Simulation summary

Y2NiRhGa4 (space group Amm2) was studied in r²SCAN, where its mean Bader effective charge Q_B of Y equals 1.67 e, its mean Bader effective charge Q_B of Ni equals -0.85 e, its mean Bader effective charge Q_B of Rh equals -1.34 e and its mean Bader effective charge Q_B of Ga equals -0.28 e.

LaFe₄Zn₈ (space group I4/mmm) was studied in r²SCAN, where its mean Bader effective charge Q_B of La equals 1.42 e, its mean Bader effective charge Q_B of Fe equals -0.05 e and its mean Bader effective charge Q_B of Zn equals -0.15 e.

Within r2SCAN+rVV10, MgSnBi2 (space group I-42d) is found to have a mean Bader effective charge Q_B of Mg of 1.48 e, a mean Bader effective charge Q_B of Sn of 0.30 e and a mean Bader effective charge Q_B of Bi of -0.89 e.

Na₃Ca₂TaO₆ (space group Fddd) was studied in r²SCAN, where its mean Bader effective charge Q_B of Na equals 0.86 e, its mean Bader effective charge Q_B of Ca equals 1.54 e, its mean Bader effective charge Q_B of Ta equals 2.94 e and its mean Bader effective charge Q_B of O equals -1.44 e.

FrScO₂ (space group Pna2₁) was studied in r²SCAN, where its mean Bader effective charge Q_B of Fr equals 0.83 e, its mean Bader effective charge Q_B of Sc equals 2.00 e and its mean Bader effective charge Q_B of O equals -1.41 e.

Ca₂AgGe₃ (space group Fmmm) was studied in r²SCAN, where its mean Bader effective charge Q_B of Ca equals 1.42 e, its mean Bader effective charge Q_B of Ag equals -0.62 e and its mean Bader effective charge Q_B of Ge equals -0.74 e.

Cs2PdPoO6 (space group P-3m1) was studied in r²SCAN, where its mean Bader effective charge Q_B of Cs equals 0.90 e, its mean Bader effective charge Q_B of Pd equals 1.41 e, its mean Bader effective charge Q_B of Po equals 2.79 e and its mean Bader effective charge Q_B of O equals -1.00 e.

Ca₂Mg₃Ga₄ (space group Cmce) was studied in r²SCAN, where its mean Bader effective charge Q_B of Ca equals 1.32 e, its mean Bader effective charge Q_B of Mg equals 1.39 e and its mean Bader effective charge Q_B of Ga equals -1.71 e.

Within r2SCAN+rVV10, C₆H₁₈B₁₀O₂ (space group P1̄) is found to have a mean Bader effective charge Q_B of C of -0.18 e, a mean Bader effective charge Q_B of H of -0.27 e, a mean Bader effective charge Q_B of B of 0.85 e and a mean Bader effective charge Q_B of O of -1.32 e.

Pd7SbTe2 (space group I4/mmm) was studied in r²SCAN, where its mean Bader effective charge Q_B of Pd equals -0.15 e, its mean Bader effective charge Q_B of Sb equals 0.59 e and its mean Bader effective charge Q_B of Te equals 0.22 e.

Within r²SCAN, ErFe₆Ge₆ (space group P6/mmm) is found to have a mean Bader effective charge Q_B of Er of 1.51 e, a mean Bader effective charge Q_B of Fe of 0.15 e and a mean Bader effective charge Q_B of Ge of -0.40 e.

Ba₃NiSn₄ (space group Pmmn) was studied in r²SCAN, where its mean Bader effective charge Q_B of Ba equals 1.17 e, its mean Bader effective charge Q_B of Ni equals -0.64 e and its mean Bader effective charge Q_B of Sn equals -0.72 e.